Calculated properties

Calculations on W₂CoRh₅ (Amm2) with r²SCAN yield a V_zz at the Co nucleus of -1.55 ×10²¹ V/m², a quadrupole asymmetry parameter for cobalt of 0.96, a modulus of the cobalt nuclear quadrupole coupling e²Qq/h of 15.8 MHz and a highest NQR transition frequency for Co of 3.04 MHz.